Calculated properties

V3MnFe2C [Fd-3m] by phonons alone in PBEsol, at 300 K => mean free path of electrons at 300 K 1.5 nm